Simulation summary

compound; symmetry; system; method; remark; result
Hf₂Se₃TaTe₃; Cm; 2D form, 1-layer; HSE06+D3(BJ); -; theoretical band gap 0.0 eV
C₂Nb₂Zr; -; (100)-oriented slab, approximately 10 Å thick, indexed in the ordered unit cell, with Si on the outermost C sites; r2SCAN; -; density of states within about 0.2 eV of the Fermi level 0.574 states/eV per atom
Ir₃Ni; P4/mmm; neutral Ir-site vacancy (next to 12 Ir), supercell size: 32 atoms; r2SCAN; -; "mean outward shift of the defect site's first shell of neighbours -0.040 Å; largest shift of a host atom 0.051 Å"
AlCe(110) surface; Cmcm; 14.4 Å thick film; PBEsol; -; "mean distance to the nearest neighbour 2.812 Å; distance between the film's outermost nuclei 12.90 Å; shortest distance between two atoms 2.595 Å"
Mo₃S₆Se₂V; P-6m2; Sb-on-S substitution (site 2 of 3), 1/18 substitution; HSE12; -; "net spin moment of the cell 2.004 μB; largest spin moment on one atom 1.375 μB"
stannite Cu₂SiTe₄Zn; -; C-on-Si substitution, 1/5 substitution; HSE06; doubtful: it includes the strain energy of another functional's geometry; substitution energy 3.9 eV
Al₄CaNi₂Sc(010) surface; Amm2; 4.0 Å thick film; HSE06; -; density of states within about 0.2 eV of the Fermi level 0.550 states/eV per atom
BiSc₆Se₃(100) surface; P2₁/m; 10.0 Å thick film; r2SCAN; -; surface energy 0.9 J/m²
C15 Co₂Ti; Fd-3m; Ge-on-Co substitution, 1/16 substitution; MACE-MPA-0 (machine-learned potential); -; substitution energy -0.8 eV
MoNi₃Pt₃(0001) surface; P6₃/m; 10.7 Å thick film; vdW-DF2; -; density of states within about 0.2 eV of the Fermi level 0.947 states/eV per atom
AgGa₂Se₄; P-42m; Mn-on-Ag substitution, 1/4 substitution; LDA; -; "density of states within about 0.4 eV of the Fermi level 0.394 states/eV per atom; spin polarisation near the Fermi level 15.20 %; net spin moment of the cell 3.937 μB; largest spin moment on one atom 3.844 μB"
O₄PdPtRb₂; Pm; neutral Rb-site vacancy (next to 6 O and 3 Pt), 32-atom cell, chemical potentials of the pure elements; AM05; doubtful: it includes the strain energy of another functional's geometry; formation energy 3.3 eV
Cu₂La₂O₅(100) surface; Pbam; 5.4 Å thick film; PBEsol; -; surface energy 1.5 J/m²
CrMn₄Ti₃; Im-3m; -; mTASK; doubtful; net magnetic moment 1.3 μB per atom
Ti3VSi8; C2; Bi substituting for Si (site 5 of 6), 1 in 24; r2SCAN+SOC; -; substitution energy 3.4 eV
N₄NbTa₂Zr; P4mm; Hf-on-Zr substitution, 1/4 substitution; HSE06; -; substitution energy 0.1 eV